First-principles data

| Crystal | Symmetry | Case | Method | Remark | Result |
|---|---|---|---|---|---|
| La$_{2}$Pt$_{3}$NiIn$_{2}$ | P3m1 | - | BEEF-vdW | - | density of states N(E) averaged over approximately E$_{F}$ ± 0.2 eV 0.517 states/eV per atom |
| ordered Ba$_{0.75}$Ca$_{0.25}$(11-20) slab | P-6m2 | 6.3 Å film | r2SCAN meta-GGA | doubtful: a label or description may not fit the structure that was computed | density of states N(E) averaged over approximately E$_{F}$ ± 0.2 eV 1.649 states/eV per atom |
| CaRhP(001) slab | P2$_{1}$3 | 12.3 Å film | DFT (PBEsol) | - | density of states N(E) averaged over approximately E$_{F}$ ± 0.2 eV 0.507 states/eV per atom |
| Co$_{6}$Ni$_{3}$Cu | Amm2 | - | HSEsol | - | density of states N(E) averaged over approximately E$_{F}$ ± 0.2 eV 0.230 states/eV per atom; spin polarization ratio near the Fermi energy -8.33 %; largest atomic spin magnetic moment 2.147 μ_B |
| VMo4Ge3 | I4/mcm | (101) surface, 10.9 Å film | DFT (PBEsol) | - | density of states N(E) averaged over approximately E$_{F}$ ± 0.2 eV 0.771 states/eV per atom |
| Mo$_{4}$C$_{3}$(11-20) slab | R3m | 7.5 Å film | r2SCAN+SOC | - | density of states N(E) averaged over approximately E$_{F}$ ± 0.2 eV 0.528 states/eV per atom |
| AuCu$_{3}$In(001) slab | Imma | 12.7 Å film | DFT (PBEsol) | - | density of states N(E) averaged over approximately E$_{F}$ ± 0.2 eV 0.286 states/eV per atom |
| Mg8Au3Sn2 | Cmmm | (010) surface, 13.7 Å film | mBEEF | - | density of states N(E) averaged over approximately E$_{F}$ ± 0.2 eV 0.485 states/eV per atom |
| Ca$_{3}$Pd$_{2}$Au(010) slab | Cmmm | 22.2 Å film | r2SCAN+SOC | - | density of states N(E) averaged over approximately E$_{F}$ ± 0.2 eV 0.358 states/eV per atom |
| Nb$_{6}$CN$_{2}$(10-10) slab | P-31m | 13.8 Å film | rev-vdW-DF2 | - | density of states N(E) averaged over approximately E$_{F}$ ± 0.2 eV 0.609 states/eV per atom |
| BaGdO$_{2}$ | R-3m | - | r2SCAN meta-GGA | - | density of states N(E) averaged over approximately E$_{F}$ ± 0.2 eV 0.314 states/eV per atom; mean Fermi velocity ⟨v$_{F}$⟩ 6.012 10⁵ m/s; spin polarization ratio near the Fermi energy -10.15 %; largest atomic spin magnetic moment 6.760 μ_B |
| BaSr4Ca | P4/mmm | (101) surface, 13.3 Å film | HSE06 hybrid DFT | - | density of states N(E) averaged over approximately E$_{F}$ ± 0.2 eV 1.223 states/eV per atom |
| HfPtCuIn(110) slab | F-43m | 6.8 Å film | HSE06 hybrid DFT | doubtful | density of states N(E) averaged over approximately E$_{F}$ ± 0.2 eV 0.549 states/eV per atom |
| V$_{2}$Al$_{3}$(001) slab | P4$_{1}$32 | 10.0 Å film | DFT (PBEsol) | - | density of states N(E) averaged over approximately E$_{F}$ ± 0.2 eV 0.812 states/eV per atom |
| Sc2W2C3 | C2/m | - | r2SCAN+SOC | - | density of states N(E) averaged over approximately E$_{F}$ ± 0.2 eV 0.305 states/eV per atom |
| Pt$_{4}$In(100) slab | I4/m | 9.4 Å film | HSE06 hybrid DFT | - | density of states N(E) averaged over approximately E$_{F}$ ± 0.2 eV 0.455 states/eV per atom |
| RhCo4Pt3 | C2/m | (010) surface, 6.6 Å film | r2SCAN meta-GGA | - | density of states N(E) averaged over approximately E$_{F}$ ± 0.2 eV 0.835 states/eV per atom; spin polarization ratio near the Fermi energy -49.04 %; largest atomic spin magnetic moment 2.264 μ_B |
| MgPtGa$_{3}$ | I4mm | - | r2SCAN+rVV10 | - | density of states N(E) averaged over approximately E$_{F}$ ± 0.2 eV 0.319 states/eV per atom |
| V$_{3}$W(110) slab | Fm-3m | 10.6 Å film | DFT (PBEsol) | - | density of states N(E) averaged over approximately E$_{F}$ ± 0.2 eV 1.266 states/eV per atom |
| uranium trisilicide(111) slab | Pm-3m | 11.5 Å film | HSE06 hybrid DFT | - | density of states N(E) averaged over approximately E$_{F}$ ± 0.2 eV 0.570 states/eV per atom |
| Fe11Si | Cmmm | (010) surface, 5.9 Å film | HSE06 hybrid DFT | - | density of states N(E) averaged over approximately E$_{F}$ ± 0.2 eV 0.472 states/eV per atom; spin polarization ratio near the Fermi energy -48.42 %; largest atomic spin magnetic moment 3.155 μ_B |
| CaF2-type platinum dialuminide(311) slab | - | 14.2 Å film | sX-LDA | - | density of states N(E) averaged over approximately E$_{F}$ ± 0.2 eV 0.370 states/eV per atom |
| Ca$_{2}$Pd$_{2}$Bi | - | (100)-oriented film, about 8 Å thick (on the ordered crystal's own axes), with Sr for the outermost Ca | HSE06 hybrid DFT | doubtful | density of states N(E) averaged over approximately E$_{F}$ ± 0.2 eV 0.264 states/eV per atom |
| CoNi$_{2}$Te$_{2}$(010) slab | Ibam | 5.2 Å film | r2SCAN meta-GGA | - | density of states N(E) averaged over approximately E$_{F}$ ± 0.2 eV 1.118 states/eV per atom |
| NbNi$_{4}$(001) slab | Imma | 6.1 Å film | DFT-LDA | - | density of states N(E) averaged over approximately E$_{F}$ ± 0.2 eV 1.134 states/eV per atom |
| ScZrTi2P2 | I4mm | (100) surface, 3.7 Å film | HSE06 hybrid DFT | - | density of states N(E) averaged over approximately E$_{F}$ ± 0.2 eV 1.175 states/eV per atom |
| Ba$_{2}$ZnAl(11-20) slab | R3m | 6.7 Å film | r2SCAN+SOC | - | density of states N(E) averaged over approximately E$_{F}$ ± 0.2 eV 1.050 states/eV per atom |
| Fe$_{2}$Ir(010) slab | Cmcm | 13.2 Å film | HSE06 hybrid DFT | not the ground state | density of states N(E) averaged over approximately E$_{F}$ ± 0.2 eV 0.453 states/eV per atom; spin polarization ratio near the Fermi energy -38.52 %; largest atomic spin magnetic moment 3.295 μ_B |
| TiCuGeSi(100) slab | P4/nmm | 5.4 Å film | r2SCAN meta-GGA | - | density of states N(E) averaged over approximately E$_{F}$ ± 0.2 eV 0.602 states/eV per atom |
| BaRuIrGe$_{2}$(100) slab | I-4m2 | 4.3 Å film | HISS | doubtful | density of states N(E) averaged over approximately E$_{F}$ ± 0.2 eV 0.591 states/eV per atom |
| Ru$_{2}$CoCuAl$_{4}$ | P4mm | - | HISS | - | density of states N(E) averaged over approximately E$_{F}$ ± 0.2 eV 0.291 states/eV per atom; spin polarization ratio near the Fermi energy 6.50 %; largest atomic spin magnetic moment 1.423 μ_B |
| Sr$_{3}$PdSn$_{3}$Bi$_{2}$(10-10) slab | P-62m | 14.1 Å film | WC | - | density of states N(E) averaged over approximately E$_{F}$ ± 0.2 eV 0.321 states/eV per atom |